Computed values

BaCoTe2O8 (space group C2/m), (100) surface, 4.2 Å film; r2SCAN+rVV10; ionization potential (IP): 6.44 eV
AgCuNiSn (space group Ama2), (010) surface, 8.9 Å film; HSE06; theoretical VBM–CBM gap: 0.00 eV
TaCa2Na3O6 (space group Fddd, #70), substitutional nitrogen on the oxygen site (site 1 of 2), 1 out of 12; r2SCAN+rVV10; substitution energy: 5.54 eV
PtIrTi (space group P6_3/mmc, #194), (11-20) surface, 8.7-Å-thick slab; LDA; density of states within about 0.2 eV of the Fermi energy: 0.693 states/eV per atom
In9Ir2Ba (space group P6/mmm, #191), substitutional tin on the indium site (10-fold site), 1 out of 18; r2SCAN+SOC (remark: doubtful: it includes the strain energy of another functional's geometry); substitution energy: 0.37 eV
Hf2V3Co (space group R-3m), neutral B interstitial, 24-atom cell, from the pure elements; HSE06 (remark: doubtful: it includes the strain energy of another functional's geometry); defect formation energy: 0.19 eV
Ni2GaO4 (space group I41/amd), Pt substituting for Ni, 1 in 8; PBEsol; substitution energy: 1.23 eV
Pt2IrNb3 (space group P4/mmm, #123), (101) surface, 8.2-Å-thick slab; BLYP; density of states within about 0.2 eV of the Fermi energy: 0.932 states/eV per atom
Bi2O2BrI, neutral I-on-Br antisite in a sheet, 24-atom cell; PBEsol (remark: doubtful); ionization potential (IP): 6.37 eV
GaPd2MgSr (space group I-4m2, #119), neutral vacant palladium site, 25 atoms/cell; r2SCAN; mean outward displacement of first-shell atoms from the defect site: 0.004 Å; greatest distance moved by any host atom: 0.202 Å
In2AuBaGe (space group I4mm, #107), neutral indium on the gold site, 25-site supercell, all Δμ = 0 relative to the elemental phases; BEEF-vdW (remark: doubtful: it includes the strain energy of another functional's geometry); defect formation energy: 1.15 eV
Ni3Ru4, (100) surface slab, thickness ≈ 8 Å, indexed as {221} in the underlying cubic cell, Rh substituted for the outermost Ru; TM; electron work function: 4.71 eV
Mo13W2 (space group P-1, #2); HISS; theoretical VBM–CBM gap: 0.00 eV
PdVS2 (space group P-6m2, #187), (11-20) surface, 4.6-Å-thick slab; r2SCAN+SOC (remark: doubtful: it includes the strain energy of another functional's geometry); surface energy per unit area: 1.10 J/m^2
InAuY (space group P-62m, #189); r2SCAN+SOC; theoretical VBM–CBM gap: 0.00 eV
Pd3S (space group Cmcm), (100) surface, 3.7 Å film; v2-sregTM; theoretical VBM–CBM gap: 0.00 eV
Al5Ag2Ni (space group R3m, #160), (11-20) surface, 7.1-Å-thick slab; HSE12 (remark: doubtful: the cells may differ in a second way, such as a distortion that only some of them made, so their differences needn't come from the stated change); electron work function: 4.15 eV
Hf2Ge (space group I4/mcm, #140), (101) surface, 8.2-Å-thick slab; r2SCAN; density of states within about 0.2 eV of the Fermi energy: 0.620 states/eV per atom
Ca3FeN3 (space group Cmcm), (001) surface, 5.0 Å film; HISS; largest single-site spin moment (m_max): 2.489 μ_B
CoMnS3 (space group P21/m), (010) surface, 11.4 Å film; PBEsol (remark: doubtful); electron work function: 5.38 eV
Cd3Pb3S5Se (space group P1, #1), neutral sulfur on the lead site (site 2 of 3), 24-site supercell, all Δμ = 0 relative to the elemental phases; PET-OMAD-S (machine-learned potential); defect formation energy: 1.85 eV
HfS2Cl2 (space group C2/m, #12), isolated sheet, number of layers: 2; HSE06+D3; theoretical VBM–CBM gap: 2.74 eV
In3Ti5 (space group P6_3/mcm, #193), substitutional cadmium on the indium site, 1 out of 12; r2SCAN; substitution energy: 0.97 eV
InSc3O (space group Pm-3m, #221); HSE06; density of states within about 0.4 eV of the Fermi energy: 0.567 states/eV per atom
Zn7Se6Te (space group Imm2, #44), neutral vacant selenium site (site 3 of 3), 28 atoms/cell; PBEsol; mean outward displacement of first-shell atoms from the defect site: -0.202 Å; greatest distance moved by any host atom: 0.740 Å
Co2ScLaGeSi (space group Imm2, #44); MACE-MPA-0 (machine-learned potential) (remark: doubtful: it relaxed to a cell whose proportions differ from the given one's by over 8%); shear modulus (VRH average): 38.93 GPa; VRH Young's modulus: 99.32 GPa; frequency of the highest optical mode at Γ in the computed cell: 340.4 cm-1; ΔH_mix relative to La2Co2GeSi (P4mm) and Sc2Co2GeSi (P4mm): 37.44 meV/atom; isotropic Poisson ratio (VRH): 0.276; isotropic aggregate VP: 4.546 km s⁻¹
Pt5S4Se5Te (space group P3m1, #156), neutral vacant platinum site (site 4 of 5), 45-site supercell, all Δμ = 0 relative to the elemental phases; optB88-vdW (remark: doubtful: it includes the strain energy of another functional's geometry); defect formation energy: 2.66 eV
NiCa2C2 (space group P-3m1, #164); r2SCAN; density of states within about 0.4 eV of the Fermi energy: 0.469 states/eV per atom
K4OBr2 (space group I4/mmm), (100) surface, 10.2 Å film; HSE06; theoretical Eg^dir: 2.179 eV
AlPdLu (space group P-62m, #189), (10-10) surface, 18.6-Å-thick slab; HSE06; electron work function: 3.30 eV
NbTe3 (space group Cmcm, #63); HSE06+D3(BJ); density of states within about 0.2 eV of the Fermi energy: 0.325 states/eV per atom
BiTaO4 (space group P-1), Nb substituting for Bi (site 1 of 2), 1 in 4; r2SCAN; substitution energy: -1.48 eV